Computed values

SiGe3O8 [Immm], +3% biaxial strain in the (001) plane; MACE-MPA-0 (machine-learned potential); E_strain: 31.26 meV per atom; ⟨σ∥⟩ (tension positive): 16.89 GPa
ZnSnMg4O6 [P2/m]; GGA-PBEsol; distance from oxygen to the closest atom in its first coordination shell: 2.043 Å; maximum distance from O to its first-shell neighbors: 2.409 Å